B2CLaPt2(112) slab (I4/mmm, No. 139), terminated by B over LaPt2C | r2SCAN | Δz of surface B (positive away from the slab center) -0.21 Å
GePtS2Se(100) slab (C2/m, No. 12), terminated by S over PtS | r2SCAN+rVV10 | Δz of surface S (positive away from the slab center) 0.02 Å
Al3Ba3P5(10-11) slab (R-3c, No. 167), terminated by Al over Al and P | r2SCAN+rVV10 | Δz of surface Al (positive away from the slab center) -0.73 Å
ordered Zr0.5Ti0.5N(110) slab (P4/mmm, No. 123), terminated by ZrTiN2 over ZrTiN2 | r2SCAN | Δz of surface Zr (positive away from the slab center) -0.06 Å | Δz of surface Ti (positive away from the slab center) -0.24 Å
Ni(111) slab, terminated by Ni over Ni | r2SCAN | Δz of surface Ni (positive away from the slab center) -0.02 Å
NiO6Sr2Te(100) slab (Fm-3m, No. 225), terminated by half a layer of Sr2O2 over NiTeO4, Sr2O2 and NiTeO4 | r2SCAN+U | Δz of surface O (positive away from the slab center) 0.06 Å | Δz of surface Sr (positive away from the slab center) -0.34 Å
CoSn3 (Cmce), (110) surface, ending in Sn over Sn and Co | r2SCAN | Δz of surface Sn (positive away from the slab center) 0.09 Å
clinocervantite (O2Sb), (11-1) facet, terminated by O (out of SbO) over Sb (out of SbO) and O | r2SCAN | Δz of surface O (positive away from the slab center) -0.02 Å
Ag2Sr5Zn(001) slab (I4/mcm, No. 140), terminated by half a layer of Zn over 2 Sr | r2SCAN | Δz of surface Zn (positive away from the slab center) -0.79 Å
IrO6Y3(14-50) slab (R-3, No. 148), terminated by YO2 over YIrO2 | r2SCAN | Δz of surface Y (positive away from the slab center) -0.13 Å
Sc3Se2Si(10-1) slab (C2/c, No. 15), terminated by Sc over ScSiSe2 | r2SCAN | Δz of surface Sc (positive away from the slab center) -0.27 Å
As2Ge5Te8(0001) slab (P-3m1, No. 164), terminated by Te over As | r2SCAN+rVV10 | Δz of surface Te (positive away from the slab center) -0.01 Å